{"compound": "monoclinic Fe3Ni2 (1 0 0) surface", "space_group": "C2/m, monoclinic", "system": "11.3 Å film", "method": "DFT-LDA", "remark": "doubtful: the cells may differ in a second way, such as a distortion that only some of them made, so their differences needn't come from the stated change", "magnetic moment [μ_B/atom]": 1.83}